{"formula": "tetragonal Li2HgSiSe4", "sg": "I-42m", "case": "(100) facet, 8.6 Å thin film", "xc": "HSE06", "ionization potential [eV]": 5.45}
{"formula": "Au2Pd3Sn2", "sg": "C2/m", "case": "(001) surface, 13.0 Å film", "xc": "r2SCAN+SOC", "density of states within about 0.2 eV of the Fermi energy [states/eV per atom]": 0.366}
{"formula": "tetragonal Ga2Sn2Bi", "sg": "I4/mmm", "case": "(101) facet, 3.8 Å thin film", "xc": "r2SCAN+rVV10", "work function Φ [eV]": 4.33}
{"formula": "cubic RuRhAlSi", "sg": "F-43m", "case": "(110) facet, 6.2 Å thin film", "xc": "r2SCAN+D3(BJ)", "surface energy [J m⁻²]": 2.24}
{"formula": "cubic Ni2SiO4 (nickel(II) orthosilicate)", "sg": "Fd-3m", "case": "Ti substituting for Si, substituted fraction x = 1/4", "xc": "LDA+U", "net magnetic moment of the simulation cell (spin only) [μ_B]": 16, "largest atomic spin magnetic moment [μ_B]": 1.716}
{"formula": "tetragonal CuGa2Te4", "sg": "I-42m", "case": "(101) facet, 15.5 Å thin film", "xc": "HSE06", "density of states within about 0.2 eV of the Fermi energy [states/eV per atom]": 0.461}
{"formula": "Sr2GeAsSb", "sg": "P-1", "case": "Ga substituting for Ge, 1 in 6", "xc": "PBEsol", "density of states within about 0.4 eV of the Fermi energy [states/eV per atom]": 0.200}
{"formula": "orthorhombic H2MnOCl2", "sg": "Pnma", "case": "(100) facet, 8.9 Å thin film", "xc": "r2SCAN", "magnetic moment [μB per atom]": 0.83}
{"formula": "rhombohedral TaS2H", "sg": "R3m", "xc": "rev-vdW-DF2", "theoretical bandgap energy [eV]": 1.91}
{"formula": "orthorhombic CaCu2GaGe", "sg": "Imm2", "case": "(100) facet, 12.0 Å thin film", "xc": "LDA", "work function Φ [eV]": 3.76}
{"formula": "hexagonal Zr5BSn3", "sg": "P63/mcm", "case": "neutral Zr-site vacancy (17-fold site), supercell size: 36 atoms", "xc": "r2SCAN+SOC", "density of states within about 0.4 eV of the Fermi energy [states/eV per atom]": 0.607}
{"formula": "rhombohedral Sr3Bi2S4Te2", "sg": "R-3m", "xc": "LDA", "theoretical maximum gap around the Fermi energy [eV]": 0.956, "theoretical E_gap (HOMO-LUMO) [eV]": 0.956}
{"formula": "cubic rubidium hexafluorotitanate", "case": "neutral interstitial O, supercell size: 36 atoms", "xc": "HSE06", "theoretical maximum gap around the Fermi energy [eV]": 5.316, "theoretical E_gap (HOMO-LUMO) [eV]": 5.316}
{"formula": "Heusler HfNi2Al", "case": "Zr substituting for Hf, substituted fraction x = 1/8", "xc": "MS0", "remark": "doubtful: it includes the strain energy of another functional's geometry", "energy of substitution [eV]": 0.13}
{"formula": "tetragonal AgSn", "sg": "I4/m", "case": "(110) facet, 7.5 Å thin film", "xc": "r2SCAN", "surface energy [J m⁻²]": 0.43}
{"formula": "TeAsI", "sg": "P21/m", "case": "sheet, 2 layers", "xc": "rMS-RPBEl", "conduction band minimum below the vacuum level [eV]": 4.18}
{"formula": "cubic ZrFeCo4", "sg": "F-43m", "case": "neutral Fe-site vacancy, supercell size: 24 atoms", "xc": "PBEsol+DMFT", "largest lasting magnetic moment of any d shell in the paramagnetic regime [μ_B]": 2.683, "largest instantaneous d-electron local moment [μ_B]": 2.851}
{"formula": "tetragonal Ag9Zn2Ga", "sg": "P4/mmm", "case": "In substituting for Zn, substituted fraction x = 1/4", "xc": "r2SCAN", "remark": "doubtful: the k-mesh, or the interpolation on it, may be too coarse", "lattice parameter along the a axis [angstrom]": 4.104, "unit-cell edge length c [angstrom]": 12.08}
{"formula": "cubic PtCuAl", "sg": "F-43m", "case": "(110) facet, 6.1 Å thin film", "xc": "optB88-vdW", "work function Φ [eV]": 4.79}
{"formula": "WZ gallium(III) arsenide", "case": "Te substituting for Ga, substituted fraction x = 1/18", "xc": "r2SCAN", "lattice parameter along the a axis [angstrom]": 4.036, "unit-cell edge length c [angstrom]": 6.630, "average of the 4 shortest interatomic distances from the doping site [angstrom]": 2.805, "ΔV/V (per-atom volumes) [%]": 2.822}
{"formula": "PdAg5", "sg": "Cmmm", "case": "(100) surface, 8.1 Å film", "xc": "HSE06", "remark": "doubtful: it includes the strain energy of another functional's geometry", "surface energy [J m⁻²]": 0.91}
{"formula": "cubic DyAgCu4", "sg": "F-43m", "case": "In substituting for Ag, substituted fraction x = 1/4", "xc": "HSE06", "remark": "doubtful: it includes the strain energy of another functional's geometry", "energy of substitution [eV]": -5.66}
{"formula": "monoclinic BaAg2SiSTe3", "sg": "Cm", "case": "Sb substituting for Si, substituted fraction x = 1/4", "xc": "PET-OMat-S (machine-learned potential)", "energy of substitution [eV]": 1.29}
{"formula": "rhombohedral Mg2Cd2S3Se", "sg": "R3m", "case": "neutral S-site vacancy (site 1 of 3), supercell size: 32 atoms", "xc": "r2SCAN", "average outward displacement of the defect's nearest neighbors [angstrom]": -0.191, "maximum change in position of a host atom [angstrom]": 0.864}